Crystal	Symmetry	System	Functional	Result
trigonal Ga4N2PAs	P3m1	P3m1 site ordering, fraction of unlike pairs = 10%	PBEsol+D3(BJ)	density of states N(E) averaged over approximately E_F ± 0.4 eV 0.071 states/eV per atom
tetragonal Ti2TaMo5	I4/mmm	-	r2SCAN	density of states N(E) averaged over approximately E_F ± 0.4 eV 1.038 states/eV per atom
trigonal Sb3Ga3P2As4	P3m1	-	LDA	density of states N(E) averaged over approximately E_F ± 0.4 eV 0.313 states/eV per atom
tetragonal Ni2AuCuIn8	P422	-	r2SCAN	density of states N(E) averaged over approximately E_F ± 0.4 eV 0.405 states/eV per atom; elastic modulus C11 123.7 GPa; elastic modulus C12 60.08 GPa; elastic modulus C13 65.10 GPa; elastic modulus C33 126.5 GPa